DFT results

Q: What does r²SCAN+rVV10//rev-vdW-DF2 give for the reaction CCH2CH2CCCH2CHC* → CH2CCCH2CHC* + CH2C* on Ir(211) (remark: not checked against measurements)?
A: The reaction energy (each species adsorbed separately) is -0.01 eV.

Q: What does transition-state theory on r²SCAN+rVV10 give for tetrakis(tert-butoxo)hafnium adsorbed on bare (111) face of platinum (A = 1.67 nm² per cell) (remark: its electronic state is in doubt)?
A: The Arrhenius activation energy of molecular desorption (250 °C) is 2.82 eV, the log10 of the prefactor of molecular desorption in s⁻¹ (250 °C) is 22.3, the log10 of the rate constant of molecular desorption in s⁻¹ (150 °C) is -11.3, the log10 of the rate constant of molecular desorption in s⁻¹ (250 °C) is -4.8, the log10 of the rate constant of molecular desorption in s⁻¹ (350 °C) is -0.5 and the log10 of the rate constant of molecular desorption in s⁻¹ (450 °C) is 2.6.

Task: estimate the RPBE ΔSCF on r²SCAN+rVV10 geometries result for an F atom (bonded to 2 Rh of the surface) of reacted ClF3 (split into Cl (on Rh) and 3 × F (on Rh)) on adsorbate-free Rh (111) facet (adsorption density 1.01 nm⁻²) (remark: not checked against measurements; other products may be lower).
Answer: core-level F 1s binding-energy shift (relative to F bonded to Cl in gaseous ClF3, the mean over its unlike such atoms, after adding the adsorbate-free surface's work function) -5.52 eV

Q: What does HSE06 on r²SCAN geometries give for an O atom (bonded to 1 In, 2 Ga and 1 Zn; 3.63 Å from the defect) at interstitial H (charge +1; as a hydroxyl; nearest metals Ga at 2.3 Å, Zn at 2.6 Å, Zn at 2.7 Å, Ga at 2.9 Å and In at 3.1 Å) in low-density non-crystalline InGaZnO4 (mass density 5.53 g/cm³) (remark: such values missed their lab check; a learned potential made the glass)?
A: The quadrupole coupling C_Q of ¹⁷O is -3.03 MHz.